With r²SCAN, we obtain for monoclinic cerium antimonide CeSb5 [C2/m] an atomic volume of 28.5 Å3/atom.
With PET-OMat-S (machine-learned potential), we obtain for cubic intermetallic TiFe4In [F-43m] an atomic volume of 13.5 Å3/atom.
Calculations on Sc4AgNi2Mg [R-3m] with DFT-LDA yield a mean density of states in a window of roughly ±0.2 eV centred on EF of 0.828 states/eV per atom.
With MACE-MPA-0 (machine-learned potential), we obtain for tetragonal hafnium iron platinum antimonide Hf2FePtSb2 [I-42d] (+2.4% (001) biaxial strain) an atomic volume of 20.6 Å3/atom.
With r²SCAN, we obtain for orthorhombic silver copper oxide AgCu2O4 [Imma] (-1% (010) biaxial strain) a calculated energy band gap of 0.00 eV.
Calculations on tetragonal intermetallic MnAl2 [P4/mmm] with r²SCAN yield a net magnetic moment μ of 0.62 μ_B/atom.
With r²SCAN, we obtain for rhombohedral AuSbO2 [R-3m] an atomic volume of 16.3 Å3/atom.
Calculations on tetragonal calcium lanthanum nickel arsenide CaLaNi4As4 [P4/mmm] with GGA-PBEsol (remark: without LO-TO splitting) yield a top zone-centre optical mode of 251 cm^-1.